Within PET-OMat-S (machine-learned potential), orthorhombic GaAl$_5$Cu$_4$Sc$_2$ in Cmmm, No. 65 is found to have a formation energy per atom of -0.3 eV atom⁻¹. A nanosheet of rhombohedral Al$_2$MgSe$_4$ in R$\bar{3}$m, No. 166 (1 layer thick) was studied in r2SCAN+D3(BJ), where its formation energy per atom equals -1.1 eV atom⁻¹. orthorhombic SnHfGe$_2$O$_8$ in Cmmm, No. 65 was studied in r²SCAN, where its formation energy per atom equals -2.2 eV atom⁻¹. Within r²SCAN, monoclinic ZrHf$_7$C$_4$S$_2$O$_2$ in Pm, No. 6 is found to have a formation energy per atom of -1.7 eV atom⁻¹.